Task: estimate the GFN1-xTB (tight binding) result for gallium nitride (+3% biaxial strain in the (11-20) plane).
Answer: lowest optical phonon frequency at Γ (imaginary shown as negative) 98.52 cm^-1

Q: What does PBE give for a sheet of AlN (-0.8% biaxial strain in its plane)?
A: The lowest optical phonon frequency at Γ (imaginary shown as negative) is 401.1 cm^-1.

Task: estimate the r2SCAN+rVV10 result for Br1 Sb1 Sn1 [#156].
Answer: lowest optical phonon frequency at Γ (imaginary shown as negative) -27.59 cm^-1

Task: estimate the revPBE result for PbSn3O8 [Cmmm].
Answer: lowest optical phonon frequency at Γ (imaginary shown as negative) 12.56 cm^-1

Q: What does PBE give for SnGeO4 [Cmmm] (at 5 GPa)?
A: The lowest optical phonon frequency at Γ (imaginary shown as negative) is 102.8 cm^-1.

Task: estimate the SevenNet-0+D3(BJ) (machine-learned potential) result for CdI2-type hafnium diselenide.
Answer: lowest optical phonon frequency at Γ (imaginary shown as negative) 101.6 cm^-1

Task: estimate the PBEsol result for ordered Cs₀.₅K₀.₅Cl [#166] (at 6 GPa).
Answer: lowest optical phonon frequency at Γ (imaginary shown as negative) 96.93 cm^-1, relative permittivity ε_r (electronic contribution, averaged over directions) 2.805, n_∞ (orientational average) 1.675 and signed birefringence (n_ε − n_ω) 0.021

Q: What does PET-OMat-S (machine-learned potential) give for Fe4 Ni3 [#12]?
A: The lowest optical phonon frequency at Γ (imaginary shown as negative) is -61.25 cm^-1.

Task: estimate the PBEsol result for cubic perovskite cesium cadmium fluoride (+1% biaxial strain in the (001) plane).
Answer: lowest optical phonon frequency at Γ (imaginary shown as negative) 74.75 cm^-1

Task: estimate the PBE result for Mg3ZnN [Pm-3m].
Answer: lowest optical phonon frequency at Γ (imaginary shown as negative) 139.0 cm^-1

Task: estimate the PET-OMAD-S (machine-learned potential) result for Ag2 Br4 Pd1 [#123].
Answer: lowest optical phonon frequency at Γ (imaginary shown as negative) -76.18 cm^-1

Task: estimate the PET-OMAD-S (machine-learned potential) result for In1 O2 W1 [#166].
Answer: lowest optical phonon frequency at Γ (imaginary shown as negative) -42.40 cm^-1

Task: estimate the PBE result for zinc thioaluminate [#227].
Answer: lowest optical phonon frequency at Γ (imaginary shown as negative) 120.2 cm^-1, relative permittivity ε_r (electronic contribution, averaged over directions) 6.390, n_∞ (orientational average) 2.528 and signed birefringence (n_ε − n_ω) 0.000

Task: estimate the PBEsol result for K1 Rb1 S3 [#36] (+3% uniaxial strain along [001], other dimensions held).
Answer: lowest optical phonon frequency at Γ (imaginary shown as negative) 48.86 cm^-1, relative permittivity ε_r (electronic contribution, averaged over directions) 4.069 and n_∞ (orientational average) 2.017

Q: What does PBE give for chalcopyrite beryllium silicon nitride (+2.4% uniaxial strain along [001], other dimensions held)?
A: The lowest optical phonon frequency at Γ (imaginary shown as negative) is 430.6 cm^-1, the relative permittivity ε_r (electronic contribution, averaged over directions) is 4.610, the n_∞ (orientational average) is 2.147 and the signed birefringence (n_ε − n_ω) is 0.021.

Task: estimate the PBEsol result for Al1 Cd1 In1 O4 [#160] (-0.75% biaxial strain in the (0001) plane).
Answer: lowest optical phonon frequency at Γ (imaginary shown as negative) 67.28 cm^-1